DFT results

double perovskite Sr2CaWO6 (space group #14) was studied in a fit to the RPA's screening (on r2SCAN's bands), where its screening wave vector equals 1.40 Å⁻¹.
Within a fit to the RPA's screening (on r2SCAN's bands), RbScHBP2O9 (space group #2) is found to have a screening wave vector of 1.40 Å⁻¹.
Within a fit to the RPA's screening (on r2SCAN's bands), ZnGa2S4 (space group P-42m) is found to have a screening wave vector of 1.28 Å⁻¹.
MgCdZn2Te4 (space group #82) was studied in a fit to the RPA's screening (on r2SCAN's bands), where its screening wave vector equals 1.14 Å⁻¹.
Within a fit to the RPA's screening (on r2SCAN's bands), Ba2WO3F4 (space group Cc) is found to have a screening wave vector of 1.38 Å⁻¹.
Within a fit to the RPA's screening (on r2SCAN's bands), K6CdO4 (space group #186) is found to have a screening wave vector of 1.31 Å⁻¹.
Within a fit to the RPA's screening (on r2SCAN's bands), GeSi2Se6 (space group #15) is found to have a screening wave vector of 1.19 Å⁻¹.
Within a fit to the RPA's screening (on r2SCAN's bands), RhI3 (space group #12) is found to have a screening wave vector of 1.20 Å⁻¹.
Ca3Ga2P4 (space group #15) was studied in a fit to the RPA's screening (on r2SCAN's bands), where its screening wave vector equals 1.23 Å⁻¹.
CdZn4Se4S (space group Imm2) was studied in a fit to the RPA's screening (on r2SCAN's bands), where its screening wave vector equals 1.22 Å⁻¹.
Within a fit to the RPA's screening (on r2SCAN's bands), PtSe (space group P42/mmc) is found to have a screening wave vector of 1.31 Å⁻¹.
Al2(CN2)3 (space group #167) was studied in a fit to the RPA's screening (on r2SCAN's bands), where its screening wave vector equals 1.39 Å⁻¹.